Crystal & Symmetry & Case & Theory & Result \\
\hline
Na4GaI5 & C2/m, monoclinic & - & DFT-HSE06 & calculated smallest direct gap 4.020 eV \\
MgMnAu14 & P4/mmm, tetragonal & neutral Mg-on-Au antisite (Mg_Au) (site 3 of 5), 32-atom supercell & HSEsol & total magnetic moment per cell 9.396 μB; max. atomic spin moment ms 4.599 μB \\